Mg$_{5}$Mn$_{2}$O$_{8}$ [Immm] by r2SCAN+U -> magnetic moment 0.00 μB/atom
La3Ga4ClF [R3m] by r2SCAN+rVV10 -> magnetic moment 0.00 μB/atom
CaF$_{4}$Rb$_{2}$ [I4/mmm] by DFT (r2SCAN) -> magnetic moment 0.00 μB/atom
CaS$_{3}$Si [C2/c] by r2SCAN+rVV10 -> magnetic moment 0.00 μB/atom
CuInSnSe4 [I-4] by r2SCAN+rVV10 -> magnetic moment 0.00 μB/atom
S$_{2}$SnTa [P6$_{3}$/mmc] by r2SCAN+rVV10 -> magnetic moment 0.00 μB/atom
Zr5Sn4 [P63/mcm] by DFT (r2SCAN) -> magnetic moment 0.00 μB/atom
Rh5Ge3 [Pbam] by DFT (r2SCAN) -> magnetic moment 0.00 μB/atom
CaF$_{6}$Si [Pn$\bar{3}$] by DFT (r2SCAN) -> magnetic moment 0.00 μB/atom
La$_{8}$O$_{32}$SiTa$_{6}$Te [P1] by r2SCANh -> magnetic moment 0.00 μB/atom
GeTe2 [P63mc] by r2SCAN+rVV10 -> magnetic moment 0.00 μB/atom
Cs3Ga2BTe2S4 [P-1] by r2SCAN+rVV10 -> magnetic moment 0.00 μB/atom